| Compound | Space group | System | Functional | Remark | Isotropic hyperfine coupling constant a_iso for ¹¹⁵In [MHz] | Axial hyperfine parameter b for indium-115 (with A∥ = a + 2b) [MHz] |
|---|---|---|---|---|---|---|
| bixbyite In2O3 | Ia-3 | Zn_{In}, charge 0, spin 1/2, on the In site with 6 O at a mean 2.19 Å, about C2 symmetry, nucleus: In with 6 O at 2.12 to 2.42 Å, 2.42 Å from the atom with the most spin, mean of 2 alike | hybrid DFT (HSE06) | a lower, rearranged state exists; the isotropic part lacks core polarization | -161 | 1.99 |
| InGaZnO4 | P2/m | (V_{In}–Ga_{Zn}) defect complex, Ga and Zn ordered in rows, charge -1, spin 1/2, on the In site with 6 O at a mean 2.19 Å, about Cs symmetry, nucleus: In with 6 O at 2.11 to 2.29 Å, 3.97 Å from the atom with the most spin, mean of 2 alike | r2SCAN on HSE06 geometries | the isotropic part lacks core polarization | -8.48 | 0.23 |